SrPt2CuGa (space group I-4m2), Cd replacing Cu, 1-in-5 replacement by HSE06 hybrid DFT → ΔE_sub -0.2 eV
CsKPdH4 (space group I-4m2), Sr substituting for Cs, 1 in 4 by r2SCAN meta-GGA → ΔE_sub -0.7 eV
ordered Mg0.125Zn0.875S0.625Te0.375 (space group Cm), Al replacing Zn (site 4 of 7), 1-in-14 replacement by HSE06 hybrid DFT → ΔE_sub 1.2 eV
Pd12CuIn3 (space group P4/mmm), Hg replacing In (site 1 of 2), 1-in-6 replacement by vdW-DF-cx (remark: doubtful: it includes the strain energy of another functional's geometry) → ΔE_sub 0.2 eV
Cu2CdSiS2Se2 (space group C2), Tl replacing Cd, 1-in-4 replacement by r2SCAN meta-GGA → ΔE_sub 1.3 eV
VNi2Al (space group Fm-3m), Cu substituting for Ni, 1 in 16 by DFT (PBEsol) → ΔE_sub 0.6 eV
Y3PtIn5 (space group P31m), Ge replacing In (9-fold site), 1-in-15 replacement by HSE06 hybrid DFT → ΔE_sub -0.3 eV
WMoS2Se2 (space group Pmn21), V substituting for W, 1 in 4 by mBEEF (remark: doubtful: it includes the strain energy of another functional's geometry) → ΔE_sub -0.3 eV